Q: What does r²SCAN give for Ca4Ta2O9 (space group P21/c)?
A: The average volume per atom is 12.7 A^3/atom.

Q: What does r²SCAN give for KNaLaNbO5 (space group P4/nmm)?
A: The ⟨q$_{Bader}$⟩(K) is 0.86 e, the ⟨q$_{Bader}$⟩(Na) is 0.87 e, the ⟨q$_{Bader}$⟩(La) is 2.17 e, the ⟨q$_{Bader}$⟩(Nb) is 2.70 e and the ⟨q$_{Bader}$⟩(O) is -1.32 e.

Q: What does r²SCAN give for HfV$_{5}$Ga$_{6}$ (space group Cmmm, No. 65)?
A: The Hf-projected spin moment magnitude from a calculation with spin-orbit coupling is 0.30 μB.

Q: What does r²SCAN give for NbV2W3 (space group C2/m)?
A: The real permittivity ε′ at 633 nm is -1.5 and the ε″(633 nm) is 25.